crystal; space group; system; method; volume change per C atom (from the pure host) [Å³]
AlN (aluminum nitride); No. 186; ordered alloy formed by replacing 1 out of every 8 N atoms with C, wurtzite structure, neutral Al8N7C cell of symmetry Cm; r²SCAN; 3.8